Crystal; Space group; System; Theory; Result
CaCl2-type SiO2; -; +0.8% biaxial strain in the (100) plane; DFT-PBEsol; "a 4.165 Å; lattice parameter b 4.228 Å; unit cell dimension c 2.705 Å"
ordered Al0.25In0.75P; P-43m, #215; silicon-for-aluminum substitution (SiAl), 1 in every 4 substituted; DFT-r2SCAN; substitutional energy 2.37 eV